When Rh<sub>2</sub>Ir<sub>4</sub>In<sub>7</sub>Sn (space group No. 6) is calculated with r²SCAN, the formation energy is -0.16 eV/atom. We ran MACE-MPA-0 (machine-learned potential) on V<sub>3</sub>Co<sub>2</sub>Pt (space group No. 123) and found that its formation energy is -0.27 eV/atom.